DFT-PBEsol predicts that silver gallium sulfide(100) (Pmn2₁, no. 31) (thickness t = 5.8 Å) has a surface energy σ of 0.30 J/m². PET-OMat-S+D3(BJ) (machine-learned potential) predicts that the (010) surface of In4GaP4Sb (Imm2) (4.2 Å film) has a surface energy σ of 0.62 J/m². HISS predicts that Bi₆Y₅La(010) (C2/m, no. 12) (thickness t = 20.0 Å) (remark: doubtful: it includes the strain energy of another functional's geometry) has a surface energy σ of 1.09 J/m². PET-OMat-S+D3(BJ) (machine-learned potential) predicts that the (11-20) surface of SrCaNI (R-3m) (3.9 Å film) has a surface energy σ of 0.51 J/m². DFT-HSE06 gives alpha-Zr₂N₂S(11-20) (thickness t = 3.6 Å) a surface energy σ of 1.53 J/m². optPBE-vdW predicts that NiYb₂BaO₅(100) (Immm, no. 71) (thickness t = 7.4 Å) (remark: doubtful: it includes the strain energy of another functional's geometry) has a surface energy σ of 1.22 J/m². DFT (LDA) gives Ti₂Ge(10-10) (P6₃/mmc, no. 194) (thickness t = 11.6 Å) (remark: doubtful: it includes the strain energy of another functional's geometry) a surface energy σ of 2.45 J/m². vdW-DF2 gives Ti₄GeC₂Bi(11-20) (P-6m2, no. 187) (thickness t = 7.9 Å) (remark: doubtful: it includes the strain energy of another functional's geometry) a surface energy σ of 1.24 J/m². MACE-MPA-0 (machine-learned potential) predicts that Cr₂Ti₂C₃(10-11) (R-3m, no. 166) (thickness t = 5.1 Å) has a surface energy σ of 3.05 J/m². rMS-RPBEl predicts that the (110) surface of Mg2ZrRh (P4mm) (9.2 Å film) (remark: doubtful: it includes the strain energy of another functional's geometry) has a surface energy σ of 1.18 J/m². vdW-DF-cx gives the (110) surface of Sb2OS2 (Cmc21) (7.4 Å film) (remark: doubtful: it includes the strain energy of another functional's geometry) a surface energy σ of 0.61 J/m². HISS+SOC predicts that barium calcium tungstate(110) (Fm-3m, no. 225) (thickness t = 8.9 Å) (remark: doubtful: it includes the strain energy of another functional's geometry) has a surface energy σ of 1.09 J/m².